Compound  Space group  Case  Functional  Remark  Result
amorphous Ta2O5 surface at a coverage of 4.7 OH per nm²  -  surface Ta atom (bonded to 5 O, and to O of the adsorbate; 3.7 Å below the adsorbate-free surface's top heavy atom) beside intact adsorbed acetic acid, coverage 0.79 per nm²  PBEsol ΔSCF on r2SCAN+rVV10 geometries  its lab check passed, but had no case like this; one small patch, and a learned potential made the glass; the surface is metastable, as it has a lower form; its calibration, in a metal, may not carry over; at best metastable, as a reacted form is lower; less sure for a transition metal in a compound  core-level Ta 4f7/2 binding energy (from the vacuum level of the adsorbate-free surface, calibrated to one measured line) 30.34 eV
Cp adsorbed on Al-terminated Ni2Al3(10-11)  -  -  rev-vdW-DF2  this method missed its lab check  formation energy (against CH4(g) and H2(g)) 4.31 eV
MoI adsorbed on tetragonal MoSi2(110) with mixed Mo/Si termination  -  -  rev-vdW-DF2  this method missed its lab check  formation energy (against Mo(s), HI(g) and H2(g)) -0.45 eV
amorphous InGaZnO4  -  Zn atom (neighbours O at 1.93, 1.96, 1.99 and 2.04 Å; nearest metal Ga at 2.97 Å; 2.04 Å from the defect) at an O vacancy (charge +2; the missing O was bonded to 1 In and 2 Zn; nearest metals Zn at 2.0 Å, In at 2.2 Å, Zn at 2.4 Å, Ga at 2.7 Å and Ga at 2.7 Å)  HSE06 on r2SCAN geometries  such values missed their lab check; a learned potential made the glass  quadrupole coupling C_Q of ⁶⁷Zn 23.6 MHz; field-gradient asymmetry η 0.44
V_O + 2H defect close to the β-Ga2O3(-201)/amorphous Al2O3 interface  -  0.7 Å into the amorphous Al2O3 from interface 2  HISS  one site in one model; a lower structure may be missing; the passivant doesn't stay bonded at the defect; its depth differs with its charge; not checked against measurements  binding energy (positive if bound) relative to 2 free H atoms (Fermi level at the VBM of β-Ga2O3) 12.13 eV; binding energy (positive if bound) relative to 2 free H atoms (Fermi level at mid-gap of β-Ga2O3) 6.78 eV
atomic Cl adsorbed on Ru/Si-terminated CsCl-type RuSi(110) precovered with 16.5 Ru per nm²  -  0.97 nm² cell  rev-vdW-DF2  the surface itself rearranges; the program warned about an electronic state  net Bader charge on the adsorbate -0.38 e; work function change on adsorption -0.09 eV; highest harmonic wavenumber of the adsorbate 292 cm-1
Ge_B-doped cubic BN (F-43m) at 3.12% B-site occupancy (2.7×10^21 cm^-3)  -  periodic array of neutral dopants, at the undoped r2SCAN lattice, no spin-orbit coupling  DFT (r2SCAN)  not checked against measurements  Fermi level above the conduction band edge (undoped host with as many electrons in rigid bands) 0.741 eV; density of states at the Fermi level (undoped host with as many electrons in rigid bands) 5.8e+21 per eV per cm³
thermal ALD of Ir on Ir(111) from Ir(acac)(CO)2, then HCOOH  -  doses: 10 Pa for 2 s then 100 Pa for 10 s, with 5 s purges, acac: acetylacetonate  a mean-field microkinetic model on r2SCAN+rVV10//rev-vdW-DF2 (worse than guessing on published processes)  this model missed its lab check; the model has no sink for the precursor's carbon, so any that stays limits growth; unlimited, CVD-like growth from an endless supply of gas, with solid C favoured  net Ir growth per cycle (400 °C) 10 atoms/nm²
elementary reaction Ti(CH3)Cl3* → Ti(CH2)Cl3* + H* on the Si-terminated (111) surface of C54-phase TiSi2 at a preadsorbed Cl coverage of 10.3 nm⁻²  -  1.36 nm² cell  optB88-vdW//rev-vdW-DF2  the same calculation in rev-vdW-DF2 missed its lab check on clean surfaces' barriers; the surface itself rearranges; the layer rearranges into a lower form than its reference; it may split as it lands; the layer has a lower arrangement that the search missed; counts from the reactant's rearranged layer; the top may be too high, as its layer is in a higher form than the reactant's; may include a further rebuilding of the surface  activation barrier from the adsorbed reactant 1.84 eV
rutile germanium dioxide  P42/mnm  gold on the germanium site, charge 0, spin 1/2, about C2h symmetry, nucleus: O with 2 Ge at 1.82 to 1.84 Å and 1 Au at 2.10 Å, 2.1 Å from the atom with the most spin, mean of 2 alike  hybrid DFT (HSE06)  -  principal ¹⁷O hyperfine value (smallest in size) -70.2 MHz; principal ¹⁷O hyperfine value (middle in size) -70.8 MHz; principal ¹⁷O hyperfine value (largest in size) -173 MHz; core-polarization part of the isotropic ¹⁷O hyperfine coupling 27.9 MHz
[CrI(H2O)5]²⁺ in aqueous solution  -  octahedral, quartet  B3LYP-D4/C-PCM with no outer waters  -  O-H bond length of the most positive H 0.975 Å; zero-point energy 335.8 kJ/mol; coordination number of Cr 6
theta-alumina  -  iron interstitial migration, path: the lowest for long-range travel along one line, charge +1  DFT (r2SCAN)  the supercell may bias an open shell's anisotropy; not checked against measurements  lowest principal value of the saddle's elastic dipole less the ground state's orientation average (positive if it expands the crystal) -4.7 eV; middle principal value of the saddle's elastic dipole less the ground state's orientation average (positive if it expands the crystal) 1.0 eV; highest principal value of the saddle's elastic dipole less the ground state's orientation average (positive if it expands the crystal) 4.4 eV
a-InZnO (In:Zn = 1:3)  -  nearest metal to an H on metal at interstitial H (charge -1)  HSE06 on r2SCAN geometries  such values missed their lab check; a learned potential made the glass; some sites may ionize in a larger cell; some sites aren't minima in HSE06; some sites include a lasting rearrangement of the glass; most sites probably have a lower form  size of the quadrupole coupling C_Q of ⁶⁷Zn (mean over 26 sites where that is Zn) 17.9 MHz; size of the quadrupole coupling C_Q of ⁶⁷Zn (lowest of 26 sites where that is Zn) 7.6 MHz; size of the quadrupole coupling C_Q of ⁶⁷Zn (highest of 26 sites where that is Zn) 45.3 MHz; scatter (1σ) of the size of the quadrupole coupling C_Q of ⁶⁷Zn (over 26 sites where that is Zn) 7.7 MHz; size of the quadrupole coupling C_Q of ⁶⁷Zn (mean over the 20 sites where it's bonded to 3 O and 1 H) 18.5 MHz; size of the quadrupole coupling C_Q of ⁶⁷Zn (mean over the 5 sites where it's bonded to 4 O and 1 H) 16.1 MHz
OsAl  Pm-3m  free-standing 0.21 nm thick (110) film, 1 atomic layer, 300 K, current along [001]  PBEsol on rescaled r2SCAN geometries  not checked against measurements; the relaxation wasn't fully converged  ballistic conductance per width 4.55 G₀/nm; ballistic conductance per cross-sectional area 1.66 ×10¹⁵ S/m²; ratio to the bulk's ballistic conductance per area 1.32; ratio to the bulk's conductivity (at the same constant relaxation time) 0.813; share of the ballistic conductance in the majority spin channel 40 %
amorphous In2O3  -  72 In atoms, defect-free, quenched sample 6  DFT (r2SCAN)  not checked against measurements; a learned potential made the glass  standard deviation over atoms of the initial-state In 1s shift 0.27 eV; lowest initial-state In 1s binding-energy shift (relative to their mean) -0.63 eV; highest initial-state In 1s binding-energy shift (relative to their mean) 0.60 eV
V_Si with 2 H atoms added, near the interface of Si3N4 on Si(001)  -  1.2 Å into the Si from interface 1  hybrid DFT (HSE06)  one site in one model; includes a wider rearrangement of the stack; its rebonding leaves an atom further out short of a bond; not checked against measurements  binding energy (positive if bound) relative to 2 free H atoms (charge 0 before and after) 6.50 eV; binding energy (positive if bound) relative to 2 free H atoms (Fermi level at the VBM of Si) 6.50 eV
H2O(a) → OH(a) + H(a) on Ru(0001) precovered with 1.3 2,3-dimethylbutadiene/nm²  -  1.59 nm² cell, dmbd: 2,3-dimethylbutadiene  harmonic transition-state theory on RPBE//rev-vdW-DF2  any barrier to entering the layer is left out  log10 of the reaction probability per collision from the gas (300 °C, if the layer doesn't block it) -6.8
gaseous POI2  -  name: diiodooxophosphorus  binary-encounter-Bethe (BEB) theory on G0W0 levels//ωB97X-D3(BJ)  not checked against measurements  total electron-impact ionization cross section at 70 eV 15.0 Å²; total electron-impact ionization cross section at 100 eV 14.0 Å²; total electron-impact ionization cross section at 200 eV 10.6 Å²; total electron-impact ionization cross section at 500 eV 5.94 Å²; total electron-impact ionization cross section at 1000 eV 3.54 Å²
Si0.5Ge0.5(100)-(2×1), with one H on each dimer atom, then modified (added HCl: 1.6 per nm²)  -  recoil ejection of H from the surface, kick along the outward normal to the H atom, which has 1 H-Ge bond to the surface and lies 0.49 Å below the highest atom, 1.22 nm² cell at 0 K  DFT (r2SCAN)  Bader's method divides the host's own bonds unreliably  mean Bader charge of the Ge bonded to it (before the kick) 0.24 e
A-type lanthanum oxide  -  cobalt on the lanthanum site, net spin 2 μB at charge -2 and 1 μB at charge -3  HISS  it has rearranged away from the named sites  mass-weighted displacement ΔQ between the charge states (-2/-3) 3.34 amu^½ Å; largest displacement of an atom between the charge states (-2/-3) 0.26 Å
Co(H3SiO4)2(H2O)4⁺ (aq)  -  octahedral, singlet, ligand bound by 2 O, protonated at O ×6; ligand, in any protonation state: silicate  B3LYP-D4/C-PCM with no outer waters  -  highest harmonic wavenumber 3815 cm-1
Si-H bond oxidation of SiH3-H by H2O2/HF in water  -  3 further explicit waters, etchant at 1 mol/L, its parts already together, one-step oxidation  DLPNO-CCSD(T)/CBS//B3LYP-D4 plus ωB97M-V/SMD solvation  this method missed its lab check  Gibbs energy of the reactant complex relative to the separated reactants (25 °C) 25.0 kJ/mol; Gibbs energy of the transition state relative to the separated reactants (Si-O forms, H-O forms, Si-H breaks, O-O breaks and 4 H transfers, 25 °C) 142.1 kJ/mol; Gibbs energy of the product complex relative to the separated reactants (25 °C) -412.8 kJ/mol
perovskite SrZrO3 with 1 Al for Zr and 1 interstitial H in 8 formula units  -  lowest arrangement found, stress-free, space group P1, pseudocubic axes a ≤ b ≤ c  r2SCAN+rVV10  not checked against measurements; the cell is polar, so this may be a frozen ferroelectric's response; includes local shifts around the defects  ionic polarization from formal charges 1.1 μC/cm²
one adsorbed Re atom at a B-type step (triangular, {111}-like step face) on Re(0001)  -  -  transition-state theory on r2SCAN+rVV10  this method missed its lab check on barriers  rate per path of hopping on the terrace (25 °C) 7200 s⁻¹; rate per path of hopping on the terrace (100 °C) 370000 s⁻¹; rate per path of hopping on the terrace (250 °C) 3.4e+07 s⁻¹; rate per path of hopping on the terrace (400 °C) 4.1e+08 s⁻¹
amorphous Al2O3 on amorphous SiO2  -  Si atom (bonded to 3 O at 1.64 Å and 1 Si at 2.50 Å; 1.3 Å from the defect's centre; 1.9 Å into the amorphous SiO2 from the interface) at an O vacancy (charge 0; 2.9 Å into the amorphous SiO2 from the interface) in a stack  hybrid DFT (HSE06)  one small model of the interface  intrinsic-atomic-orbital (IAO) charge of Si (ground state) 1.38 e
In_Hf defect near the interface between amorphous HfO2 and the amorphous In3GaZn2O8 beneath it  -  5.6 Å into the amorphous HfO2 from interface 2, at a site bonded to 6 O  DFT (r2SCAN)  one site in one model; involves a charge at which the stack's own anions bond to each other; the same calculation in HSE06 missed its lab check  effective correlation energy U (charge 0) -0.10 eV
ordered Mg0.25Zn0.75Se  P-43m  nitrogen interstitial, an ordered alloy, with the pure elements as reservoirs  hybrid DFT (HSE06)  a lower state may be missing; not checked against measurements  formation energy with Fermi level in mid gap 3.62 eV; most stable charge with Fermi level in mid gap 0.00 e; formation energy with Fermi level at valence band top (charge +1) 2.88 eV; formation energy with Fermi level at valence band top (charge 0) 3.62 eV; formation energy with Fermi level at valence band top (charge -1) 5.39 eV
ordered Hf0.5Zr0.5O2  Pc  yttrium on the hafnium site complexed with the hydrogen interstitial, polar orthorhombic phase, Hf and Zr in alternate (001) planes, charge -2  DFT (r2SCAN)  such values missed their lab check  initial-state O 1s binding-energy shift from the perfect crystal (one atom 1.9 Å from the defect's centre) -0.40 eV; initial-state O 1s binding-energy shift from the perfect crystal (one atom 2.0 Å from the defect's centre) -0.50 eV; initial-state O 1s binding-energy shift from the perfect crystal (one atom 2.3 Å from the defect's centre) -0.38 eV; initial-state O 1s binding-energy shift from the perfect crystal (one atom 2.5 Å from the defect's centre) -0.05 eV; initial-state O 1s binding-energy shift from the perfect crystal (one atom 2.8 Å from the defect's centre) -0.46 eV; initial-state O 1s binding-energy shift from the perfect crystal (one atom 3.1 Å from the defect's centre) -0.16 eV
otherwise H-covered Si(110)  -  band of the rock of SiH2 bonded to Ge and Si (mixed with the rock of SiH3 bonded to Si; one mode per cell) at the reacting site after the step Si2H6(g) → Si2H5* + H* (at two bonded surface atoms (bare Si and bare Ge)), 1.3 nm² cell  rev-vdW-DF2  the product may have lower forms; less sure, as it couples to atoms that were held  harmonic wavenumber 313 cm-1
Si vacancy with added 4 H near the interface of SiO2 on the polar faces of 4H-SiC  -  0.7 Å into the 4H-SiC from interface 1, the Si face, (0001), of 4H-SiC against SiO2  hybrid DFT (HSE06)  one site in one model; the defect moves or rebonds away from this site; its depth differs with its charge  net spin moment (charge state +4) 0.00 μB
gallium phosphide (GaP)  -  silicon on the gallium site complexed with a phosphorus vacancy, charge 0  DFT (r2SCAN)  the vacancy's electrons may be shared out unevenly  Bader charge of P (mean over 4 atoms 4.0 Å from the defect's centre) -0.79 e; Bader charge of P (one atom 4.8 Å from the defect's centre) -0.79 e; Bader charge of Ga (one atom 4.9 Å from the defect's centre) 0.79 e; Bader charge of Ga (one atom 5.6 Å from the defect's centre) 0.79 e
gas-phase reaction Ta(N(CH3)2)5 + SiH3OH → Ta(N(CH3)2)4(OSiH3) + HN(CH3)2  -  second reactant: a molecular model of a lone silanol, in its smallest model; surface modeled: silica  ωB97X-D3(BJ)  -  Ta-O distance (new bond in the first product) 2.01 Å; Ta-O Mayer bond order (new bond in the first product) 0.80; Hirshfeld charge on the Ta in the first product 0.76 e; H-N distance (new bond in the second product) 1.01 Å; H-N Mayer bond order (new bond in the second product) 0.98